HSE run on orthorhombic SnCu₂SiO₆ (Pmm2, orthorhombic), sheared by +2.25% between the [100] and [010] axes (remark: not the ground state) finished: calculated band gap Eg = 2.76 eV
MACE-MPA-0 (machine-learned potential) run on orthorhombic GeZr₂TiO₈ (Cmm2, orthorhombic) finished: volume = 11.7 Å^3/atom
GGA-PBEsol run on rhombohedral Al₅Ga₂As₂Sb₅ (R3m, rhombohedral) (remark: without LO-TO splitting) finished: highest-frequency Γ mode without LO–TO splitting = 355 cm⁻¹
PET-OMAD-S+D3(BJ) (machine-learned potential) run on cubic Nb₂HfO₇ (Pa3̄, cubic) finished: longitudinal acoustic velocity (polycrystalline average) = 4.291 km s⁻¹, aggregate shear-wave velocity VS = 2.351 km s⁻¹, elastic Debye temperature θD = 292.6 K
HISS run on tetragonal InAg₂Y (I4/mmm, tetragonal) finished: D(E) averaged from about 0.4 eV below to about 0.4 eV above EF = 0.269 states/eV per atom
rVV10 run on trigonal MoZrSe₃Te (P3m1, trigonal), at a pressure of 1 GPa finished: volume = 24.0 Å^3/atom
BEEF-vdW run on orthorhombic Al₂NiSc (Cmcm, orthorhombic) finished: E_form = -0.65 eV/atom
r²SCAN+rVV10 run on tetragonal AsSbOS₂ (P4/nmm, tetragonal) finished: D(E) averaged from about 0.2 eV below to about 0.2 eV above EF = 0.042 states/eV per atom